Simulation summary

compound; symmetry; functional; unscreened free-electron (Drude) plasma energy [eV]; smallest principal value of unscreened ħω_p [eV]; energy of the lowest plasmon mode [eV]; total solar absorptance of an opaque surface [%]; visible light transmittance of a 10 nm film [%]; spectral width of the hyperbolic regime [eV]
Sr4Pt3Ag; Pmm2; r2SCAN; 3.28; 2.56; 6.66; 55; 35; 0.00